Calculated properties

Task: estimate the DFT-LDA result for the NbOI<sub>2</sub>-type TiOBr<sub>2</sub> monolayer (in a form with the cell's two metals shifted opposite ways, on its own relaxed lattice) (remark: not checked against measurements).
Answer: energy relative to the polar form 4.82 meV per 8-atom cell